Simulation summary

At the transition-state theory on r²SCAN+rVV10 level, the reaction Si-CH3 + HF → Si-F + CH4 of one molecule with one Si-CH3 bond in hydrogenated a-SiCN containing 39 atom % H (Si36N22C28H54 supercell) (at one 1.87 Å bond taken as typical, where the attacked silicon bonds to 1 H and 3 C and the departing carbon to 3 H and 1 Si, making angles of 105°, 113° and 114° with the bond) (remark: not checked against measurements; the glass is a bond-switching model; no tunnelling or back reaction) shows a log10 of the pre-exponential factor in s⁻¹ at 25 °C, including the zero-point contribution of 13.9, a log10 rate coefficient (s⁻¹, molecule already at the bond, 400 °C) of -1.8, a decadic logarithm of the rate in s⁻¹, normalised per bond, with the dissolved molecules in equilibrium with 1 bar of gas at 400 °C of -4.6, a log10 of the pre-exponential factor in s⁻¹ at 400 °C, including the zero-point contribution of 13.2, a log10 rate coefficient (s⁻¹, molecule already at the bond, 900 °C) of 4.4 and a decadic logarithm of the rate in s⁻¹, normalised per bond, with the dissolved molecules in equilibrium with 1 bar of gas at 900 °C of -0.1.